{"formula": "IrAg2Zn8", "sg": "Immm", "case": "(010) surface, 10.1 Å film", "xc": "PET-MAD-S 1.6 (machine-learned potential)", "surface formation energy [J m-2]": 1.05}
{"formula": "trigonal Hf2ZrSiC4(11-20) slab", "sg": "No. 156", "case": "8.7 Å film", "xc": "DFT-HSE06", "surface formation energy [J m-2]": 1.69}
{"formula": "tetragonal AgCuIn2Te4(100) slab", "sg": "No. 121", "case": "12.6 Å film", "xc": "DFT-HSE06", "surface formation energy [J m-2]": 0.64}
{"formula": "rhombohedral RbAu3Si(11-20) slab", "sg": "No. 160", "case": "6.8 Å film", "xc": "DFT (LDA)", "remark": "doubtful: it includes the strain energy of another functional's geometry", "surface formation energy [J m-2]": 0.78}
{"formula": "orthorhombic CsMnO4", "sg": "Pnma", "case": "(001) surface, 11.9 Å film", "xc": "SG4", "remark": "doubtful: it includes the strain energy of another functional's geometry", "surface formation energy [J m-2]": 0.06}
{"formula": "La2ZnVO6", "sg": "R-3", "case": "(11-20) surface, 11.1 Å film", "xc": "r2SCAN+D3(BJ)", "remark": "doubtful: it includes the strain energy of another functional's geometry", "surface formation energy [J m-2]": 1.32}
{"formula": "orthorhombic Mg5Rh6Si(010) slab", "sg": "No. 65", "case": "19.3 Å film", "xc": "DFT-r2SCAN", "surface formation energy [J m-2]": 1.64}
{"formula": "tetragonal SrZnCl4(001) slab", "sg": "No. 88", "case": "10.7 Å film", "xc": "SG4", "remark": "doubtful: it includes the strain energy of another functional's geometry", "surface formation energy [J m-2]": 0.17}
{"formula": "tetragonal CaLa2Pd2(100) slab", "sg": "No. 127", "case": "11.9 Å film", "xc": "r2SCAN+SOC", "remark": "doubtful: it includes the strain energy of another functional's geometry", "surface formation energy [J m-2]": 0.91}
{"formula": "monoclinic CaYAgS3(100) slab", "sg": "No. 11", "case": "21.9 Å film", "xc": "DFT-r2SCAN", "surface formation energy [J m-2]": 0.91}
{"formula": "orthorhombic CaRu2Ga3(110) slab", "sg": "No. 63", "case": "6.0 Å film", "xc": "DFT-HSE06", "remark": "doubtful: it includes the strain energy of another functional's geometry", "surface formation energy [J m-2]": 1.41}
{"formula": "In2TeS", "sg": "Pmn21", "case": "(110) surface, 12.5 Å film", "xc": "DFT-HSE06", "remark": "doubtful: it includes the strain energy of another functional's geometry", "surface formation energy [J m-2]": 0.13}
{"formula": "NaAgIn2Te4", "sg": "I-42m", "case": "(100) surface, 16.0 Å film", "xc": "PBEsol+D3(BJ)", "remark": "doubtful: it includes the strain energy of another functional's geometry", "surface formation energy [J m-2]": 0.78}
{"formula": "rhombohedral FePt2Ni2(11-20) slab", "sg": "No. 160", "case": "6.6 Å film", "xc": "DFT-PBEsol", "surface formation energy [J m-2]": 2.36}
{"formula": "tetragonal Ti3RuPd4(110) slab", "sg": "No. 123", "case": "9.0 Å film", "xc": "DFT-r2SCAN", "surface formation energy [J m-2]": 1.86}
{"formula": "NiAgSe3", "sg": "C2/m", "case": "(010) surface, 17.3 Å film", "xc": "BEEF-vdW", "remark": "doubtful: it includes the strain energy of another functional's geometry", "surface formation energy [J m-2]": 0.70}
{"formula": "rhombohedral YInSe3(11-20) slab", "sg": "No. 161", "case": "10.6 Å film", "xc": "DFT-r2SCAN", "remark": "doubtful: it includes the strain energy of another functional's geometry", "surface formation energy [J m-2]": 0.49}
{"formula": "monoclinic Sr5Si4(010) slab", "sg": "No. 12", "case": "4.8 Å film", "xc": "DFT-PBEsol", "surface formation energy [J m-2]": 0.73}
{"formula": "monoclinic La2AuP2O(110) slab", "sg": "No. 12", "case": "4.0 Å film", "xc": "DFT-PBEsol", "surface formation energy [J m-2]": 0.96}
{"formula": "CdZnS2", "sg": "P-4m2", "case": "(100) surface, 17.7 Å film", "xc": "LDA+U", "remark": "doubtful: it includes the strain energy of another functional's geometry", "surface formation energy [J m-2]": 0.56}
{"formula": "Zr3RhGa5", "sg": "P-62m", "case": "(10-10) surface, 5.7 Å film", "xc": "HISS", "remark": "doubtful: it includes the strain energy of another functional's geometry", "surface formation energy [J m-2]": 1.83}
{"formula": "monoclinic B5P2AsSb2(100) slab", "sg": "No. 5", "case": "3.8 Å film", "xc": "DFT-r2SCAN", "surface formation energy [J m-2]": 1.61}
{"formula": "Ti3CrRu4", "sg": "P4/mmm", "case": "(110) surface, 10.7 Å film", "xc": "DFT-r2SCAN", "surface formation energy [J m-2]": 2.64}
{"formula": "orthorhombic Rb2PdO2(010) slab", "sg": "No. 36", "case": "22.3 Å film", "xc": "WC", "remark": "doubtful: it includes the strain energy of another functional's geometry", "surface formation energy [J m-2]": 0.65}
{"formula": "tetragonal Ca3W2N6(101) slab", "sg": "No. 139", "case": "7.6 Å film", "xc": "DFT (LDA)", "remark": "doubtful: it includes the strain energy of another functional's geometry", "surface formation energy [J m-2]": 1.38}
{"formula": "monoclinic Ag2Sn3Se8(110) slab", "sg": "No. 12", "case": "13.0 Å film", "xc": "DFT-r2SCAN", "surface formation energy [J m-2]": 0.05}
{"formula": "MnNiSn", "sg": "P63/mmc", "case": "(11-20) surface, 8.6 Å film", "xc": "DFT-HSE06", "remark": "doubtful: it includes the strain energy of another functional's geometry", "surface formation energy [J m-2]": 1.01}
{"formula": "orthorhombic LaRhSn2(100) slab", "sg": "No. 63", "case": "9.0 Å film", "xc": "DFT-PBEsol", "surface formation energy [J m-2]": 1.14}
{"formula": "tetragonal Y3Ag2Al(110) slab", "sg": "No. 123", "case": "10.1 Å film", "xc": "DFT-PBEsol", "surface formation energy [J m-2]": 1.19}
{"formula": "tetragonal BaMgZnGa2(100) slab", "sg": "No. 119", "case": "4.5 Å film", "xc": "DFT-r2SCAN", "surface formation energy [J m-2]": 0.75}
{"formula": "tetragonal ZrNb4Mn5(110) slab", "sg": "No. 123", "case": "8.6 Å film", "xc": "DFT-HSE06", "remark": "doubtful: it includes the strain energy of another functional's geometry", "surface formation energy [J m-2]": 1.36}
{"formula": "hexagonal MgCdZnSe3(10-10) slab", "sg": "No. 186", "case": "3.6 Å film", "xc": "DFT-PBEsol", "surface formation energy [J m-2]": 0.31}